Computed values

(111)-oriented Si slab with each top Si atom singly terminated by H, recoil ejection of H from the surface, H knocked outward at 0° to the surface normal, no atom higher, 1 H-Si bond to the substrate, 1.15 nm² supercell at 0 K
functional: DFT-r2SCAN
remark: this method missed its lab check on differences between elements' cohesive energies
rigid dissociation energy for loss of neutral H (no atoms relaxed): 3.51 eV